Computed values

Calculations on body-centered tetragonal C with LDA yield a volumetric mass density of 3.410 g cm⁻³, a nearest-neighbor distance averaged over all atoms of 1.509 Å, a unit-cell parameter a of 4.337 Å, a unit cell dimension c of 2.488 Å and a mean nearest-neighbour (NN) distance of carbon for a coordination number of 4 of 1.537 Å. In experiments on C (phase not stated), the density is 3.52 g/cm³ (single crystal, 298 K, listed as crystal).
With revPBE, we obtain for CuGaPCl [I2_12_12_1] (remark: doubtful: it includes the strain energy of another functional's geometry) a ΔE_f of -0.3 eV atom⁻¹.
With LDA, we obtain for the (10-10) facet of rubidium iron molybdenum oxide (RbFeMo2O8) [P-3m1] (14.6 Å thick film) a calculated bandgap energy of 0.0 eV.
Calculations on a (11-20)-oriented InBAs2 surface [R3m] (3.8 Å thick film) with revPBE+D3(BJ) yield a calculated smallest direct gap of 1.253 eV.